Formula  Symmetry  Case  Method  Closest tantalum–nitrogen distance, charge state -3 [Å]  Closest tantalum–nitrogen distance, charge state -5 [Å]
α-Si3N4  P31c  interstitial Ta  DD-RSH-CAM  2.12  2.22